Simulation summary

Q: What does PBEsol give for Si: the Si(001) surface with 1 As, 1 P and 4 H added, structure 1ea329?
A: The energy referenced to the starting point is 0.06 eV.

Task: estimate the PBEsol result for HfO2: polar orthorhombic HfO2 with 2 O, 1 Zr and 2 H added, and 1 Hf removed, in charge state +2, structure f937c7.
Answer: energy referenced to the starting point -0.97 eV